{"formula": "hydroxylated α-cristobalite SiO₂(101) with 4.9 single silanols per nm²", "case": "reaction Hf-O-H* + Hf(NMe2)4 → Hf-O-Hf(NMe2)3* + HNMe2 (next cycle's ligand exchange; following O-H* + HfCl4 → O-HfCl3* + HCl and then O-HfCl3* + H2O → O-HfCl2(OH)* + HCl and then O-HfCl2(OH)* + H2O → O-HfCl(OH)2* + HCl and then O-HfCl(OH)2* + H2O → O-Hf(OH)3* + HCl; the grafted Hf is bonded to one O and one OH of the surface), surface cell area 1.63 nm²", "xc": "HSE06-D3(BJ)//r2SCAN+rVV10", "remark": "not checked against measurements; other bonds change too", "reaction energy from separated reactants to separated products [eV]": -1.54, "product-complex energy relative to the separated reactants (products adsorbed, not yet desorbed) [eV]": -2.86, "desorption energy of the gaseous product [eV]": 1.32}
{"formula": "amorphous InGaZnO4", "case": "O atom (bonded to 1 In and 2 Ga; 3.29 Å from the defect) at interstitial H (charge +1; as a hydroxyl; nearest metals Zn at 2.2 Å, Ga at 2.4 Å, In at 2.7 Å, Ga at 2.8 Å and In at 2.9 Å)", "xc": "DFT-r2SCAN", "remark": "such values missed their lab check; a learned potential made the glass", "C_Q (e²qQ/h) of ¹⁷O [MHz]": 5.39, "η (EFG)": 0.50}
{"formula": "bare Ru(0001)", "case": "reaction HfCp(NMe2)3 → C11H22HfN3* + H* (by C-H scission; HfCp(NMe2)3 = (cyclopentadienyl)tris(dimethylamido)hafnium) at a full inhibitor layer of hexafluoroacetylacetone (enol) (bound by Hhfac → C5HO2F6* + ½ H2; 2.5 per nm²), less one molecule per cell,, 1.57 nm² cell", "xc": "r2SCAN+rVV10", "d_TS(C–H), reacting atoms [Å]": 1.52, "d_TS(H–Ru), reacting atoms [Å]": 1.95, "d_TS(C–Ru), reacting atoms [Å]": 2.48}
{"formula": "amorphous HfO₂ with 6.7 OH/nm²", "case": "reaction O-H* + HfCp2Me2 → O-Hf(C5H5)Me2* + CpH (HfCp2Me2 = bis(cyclopentadienyl)dimethylhafnium) at a full inhibitor layer of butanethiol (bound by BuSH + OH* → C4H9S* + H2O; 3.3 per nm²), 1.19 nm² surface unit cell", "xc": "rev-vdW-DF2//r2SCAN+rVV10", "remark": "not checked against measurements; a surface atom is drawn up, over an unknown barrier; one patch of a glass that a learned potential made", "reaction energy with the products still adsorbed, referenced to the separated reactants [eV]": 1.22}